| Compound | Symmetry | System | Theory | Remark | Result |
|---|---|---|---|---|---|
| 4H-silicon carbide | P6_3mc | H(i), 4H polytype, charge 0, spin 1/2, about C3v symmetry, nucleus: C with 4 Si at 1.88 to 1.91 Å and 1 H at 2.09 Å, 2.09 Å from the atom with the most spin, mean of 3 alike | r²SCAN on HSE06 geometries | this charge is never the stable one | N↑ − N↓ in the atom's Voronoi cell 0.040 electrons |
| Ce-doped monoclinic ZrO2 (P21/c) with 6.25% of cation sites substituted | - | zero external stress, random alloy modelled by one Zr30Ce2O64 SQS | DFT-r2SCAN | - | smallest pseudocubic lattice constant 5.184 angstrom; intermediate edge length of the pseudocubic cell 5.241 angstrom; largest pseudocubic lattice parameter 5.360 angstrom |
| rupture of the silicon–oxygen bond of the low-k organosilicate model compound Si(CH3)3-OSiH3 by the H2F3⁻ anion in an aqueous medium | - | 3 additional explicit water molecules, 1 M etchant, direct pathway without adduct formation | PBE0-D3(BJ)/SMD//B3LYP-D4 | this method missed its lab check | ΔG‡(25 °C, largest rise from reactants or any earlier minimum) 89.5 kJ/mol; lg(k/s⁻¹) per bond from Eyring theory at 25 °C and c(etchant) = 1 mol/L -2.9 |
| gaseous CH3Si(CH3)2SiCl3 | - | - | ωB97X-D3(BJ) | - | permanent electric dipole moment (μ) 3.12 D |
| H2 adsorbed on Mo(321) precovered with 10.8 O per nm² | - | 1.11 nm² cell | rev-vdW-DF2 | - | q_ads (Bader) 0.00 e; adsorbate-induced work function change -0.18 eV; highest harmonic wavenumber of the adsorbate 4226 cm⁻¹ |
| Hf on S's site in free-standing monolayer 2H-MoS2 | - | - | dielectric-dependent range-separated hybrid r²SCAN | a charge is only barely stable | favored charge state with the Fermi energy at the gap centre 0.00 e; maximum stable charge state 1 e; lower end of the range of stable charges -1 e |
| monoclinic zirconia | P2_1/c | Ge(Zr), M_tot = 1 μ_B at q = +1, M_tot = 0 μ_B at q = 0 | HISS + one-dimensional multiphonon theory with HSE06 coupling | the host also self-traps holes; such values missed their lab check badly, and real capture can be far faster | hole-capture cross section of the 0 charge state at 300 K, direct multiphonon process 5.6e-16 cm² |
| a regular Ga-O bond near the interface of amorphous HfO2 on amorphous InGa3Zn2O8 | - | 2.2 Å into the amorphous InGa3Zn2O8 from interface 1, total charge 0, reaction: Ga-O + HF → Ga-F + H-O | r²SCAN+rVV10 | one path at one site in one model; the bonds that change differ from those named; an end point may not be fully relaxed; more than one step, with one saddle converged; the path dips below its start; not checked against measurements | activation energy of the forward reaction 0.82 eV |
| ruthenium aluminide (RuAl) | Pm-3m | isotropic in-plane tensile strain, (111) orientation, out-of-plane lattice spacing optimized | RPBE | past the first instability in r2SCAN | average in-plane true stress at 10% biaxial strain 26.4 GPa; average in-plane true stress at 12% biaxial strain 28.8 GPa; average in-plane true stress at 14% biaxial strain 30.4 GPa; average in-plane true stress at 16% biaxial strain 31.4 GPa; average in-plane true stress at 18% biaxial strain 31.8 GPa; average in-plane true stress at 20% biaxial strain 31.8 GPa |
| Cl_O in amorphous In-Ga-Zn-O (In:Ga:Zn = 3:2:1) | - | O site with Ga–O = 1.84 Å and In–O = 2.08, 2.11 Å before defect formation, EF = E_CBM, chemical potentials from ½Cl2 and ½O2 | HISS | a learned potential made the glass; not checked against measurements; one site in one model | charged-state formation energy (q = +1) 2.22 eV |
| anatase titanium dioxide | - | Zn(Ti), charge -2, atom: Ti with 6 O at 1.86 to 2.03 Å, 3.0 Å from the defect | DFT-r2SCAN | - | ground-state q_Bader(Ti) 2.33 e; Bader charge difference Δq of Ti (defective minus pristine crystal) -0.01 e |
| monoclinic hafnium oxide | P2_1/c | N(i), charge 0, spin 1/2, about C1 symmetry, nucleus: O with 1 N at 1.39 Å and 3 Hf at 2.17 to 2.30 Å, 1.39 Å from the atom with the most spin | r²SCAN on HSE06 geometries | - | ¹⁷O nuclear quadrupole coupling e²Qq/h -9.79 MHz; N↑ − N↓ in the atom's Voronoi cell 0.186 electrons |
| unsupported 6-cation-layer Hf0.5Zr0.5O2 (100) slab cleaved from the antipolar Pbca phase | - | orientation given for a 10.0 Å × 5.2 Å × 5.1 Å cell, alternating hafnium and zirconium planes, biaxial strain ε = -1.5%, bare surfaces | one-shot HSE06 on r²SCAN+rVV10 orbitals and geometries | not checked against measurements; the k-mesh can miss a band edge | depth of the bulk conduction band minimum below the higher of the two surface vacuum levels 3.05 eV; electron affinity χ of the lower-E_vac face, referenced to the bulk conduction band minimum 2.73 eV |
| Ta_2 cluster on the clean TiN(100) surface | - | lowest-energy structure found, unreacted with the surface | DFT-PBEsol | the same calculation in r2SCAN+rVV10 missed its lab check | binding energy per atom relative to isolated adatoms (positive = bound) 1.40 eV; energy required to detach a single atom from the cluster onto the bare surface as an isolated adatom 2.80 eV; per-atom energy with the bulk metal as zero 2.80 eV; Eb/n relative to isolated gas-phase atoms (positive = bound) 6.13 eV |
| the sublimation Ga2(C7H10F6NO2)2(Me)4(s) → Ga2(C7H10F6NO2)2(Me)4(g) (C7H10F6NO2 has SMILES COCCNCC([O-])(C(F)(F)F)C(F)(F)F) | - | molecular crystal, space group P21/c, 2 formula units per primitive cell, hypothetical packing copied from the In analogue | rev-vdW-DF2 | this method missed its lab check on differences between like compounds; the molecule's bonds changed as the crystal relaxed, so its structure may be wrong; the molecule's bonding changes as it leaves the crystal; this functional's sublimation energies depend on the pseudopotentials | static sublimation energy without vibrational contributions 172.1 kJ/mol; Δ_subH at 298 K (approximated by static Δ_subE − 2RT) 167.2 kJ/mol; rigid-molecule static sublimation energy (in-crystal molecular geometry) 181.7 kJ/mol; energy change on relaxing an isolated molecule from its crystal geometry -9.6 kJ/mol |
| gas-phase negative ion formation via e⁻ + RuOI2 → RuI2⁻ + O | - | - | ωB97M-V//ωB97X-D3(BJ) | not checked against measurements; unsure, as CCSD(T) disagrees; a ground state's spin is unsure | thermochemical threshold at 0 K 1.03 eV |